Simulation summary

compound & symmetry & theory & remark & ΔH$_{f}$ [eV atom⁻¹] & observed \\
\hline
Ag1 Pd6 Zn2 & Fmmm, orthorhombic & SOGGA & - & -0.27 & - \\
B4 Nb3 V1 & Cm, monoclinic & RPA@r2SCAN & - & -0.80 & - \\
Cl1 F1 H8 N2 & F$\bar{4}$3m, cubic & rVV10 & - & -0.76 & - \\
Co3Al2B2 & Cmmm & PBEsol & - & -0.46 & - \\
ordered Cd$_{0.75}$Hg$_{0.25}$Se$_{0.75}$S$_{0.25}$ & Amm2, orthorhombic & PBEsol & - & -0.47 & - \\
Al2 Y8 Zn1 & C2/m, monoclinic & MS-PBEl & doubtful: it includes the strain energy of another functional's geometry & -0.20 & - \\
Cu1 Ga4 Ni2 Y1 & R$\bar{3}$m, rhombohedral & r2SCAN & - & -0.42 & - \\
cubic elpasolite Cs$_{2}$KInCl$_{6}$ & - & r2SCAN+SOC & doubtful: it includes the strain energy of another functional's geometry & -1.99 & - \\
ordered Rb$_{2}$Al$_{0.5}$In$_{2.5}$ & I4mm, tetragonal & TM & doubtful: it includes the strain energy of another functional's geometry & -0.05 & - \\
β-Sr2SiO4 & P21/c & SevenNet-l3i5 (machine-learned potential) & - & -3.03 & formation enthalpy -2329 kJ/mol (monoclinic) \\
Al2 As3 In4 P2 Sb1 & Pm, monoclinic & r2SCAN & - & -0.39 & - \\
Cu4 Sc1 Si4 U1 & Imma, orthorhombic & PBEsol & - & -0.36 & - \\
LiRuO3 & P21/m & r2SCAN+rVV10 & - & -1.37 & - \\
YLuGe2O7 & C2 & rSCAN & doubtful: it includes the strain energy of another functional's geometry & -2.88 & - \\
Al2 La1 Mg1 Pt4 & R$\bar{3}$m, rhombohedral & r2SCAN+rVV10 & - & -1.06 & - \\
Al16 Ir7 Ti6 & Fm$\bar{3}$m, cubic & optB88-vdW & doubtful: it includes the strain energy of another functional's geometry & -0.76 & - \\
Al2 In1 N3 & Pmn2$_{1}$, orthorhombic & LDA & doubtful: it includes the strain energy of another functional's geometry & -1.32 & - \\
Al4 Co1 Ru7 Ta4 & P$\bar{4}$3m, cubic & PET-OMat-S (machine-learned potential) & - & -0.68 & - \\
Mg2Zn2Te3Se & Pm & PET-OMat-S+D3(BJ) (machine-learned potential) & - & -0.66 & - \\
Cd4 Lu1 Ni16 Y3 & P$\bar{4}$3m, cubic & BEEF-vdW & - & -0.36 & - \\
Ti2ZrMoTe8 & P2/m & HSE06 & not the ground state; doubtful: it includes the strain energy of another functional's geometry & -0.71 & - \\
Ir2 Ni1 O6 & P4$_{2}$/mnm, tetragonal & PBEsol & - & -0.88 & - \\
O6 Pb1 Sn1 Ti2 & I4mm, tetragonal & RPA@r2SCAN & - & -2.45 & - \\
As1 P1 & C2/m, monoclinic & r2SCAN+D3(BJ) & - & 0.07 & - \\
Sn2SiGeO6 & C2/m & LDA & doubtful: it includes the strain energy of another functional's geometry & -1.95 & - \\
Nb2 Rh9 Sc1 & P4/mmm, tetragonal & mBEEF & doubtful: it includes the strain energy of another functional's geometry & -0.65 & - \\
ordered In$_{0.4}$Ga$_{0.6}$As$_{0.2}$Sb$_{0.8}$ & R3m, rhombohedral & SOGGA & doubtful: it includes the strain energy of another functional's geometry & -0.07 & - \\
H2 Hf1 Se1 & R$\bar{3}$m, rhombohedral & r2SCAN+D3(BJ) & - & -0.87 & - \\
Ni6In2Sn3Sb & Pmm2 & LDA & - & -0.28 & - \\
YZr3 & P63/mmc & PBEsol & - & 0.05 & - \\
Mg2 Nb1 Pd3 & P4/mmm, tetragonal & SG4 & doubtful: it includes the strain energy of another functional's geometry & -0.54 & - \\
Cu1 La1 Ru1 Y1 & F$\bar{4}$3m, cubic & SevenNet-l3i5 (machine-learned potential) & - & -0.23 & - \\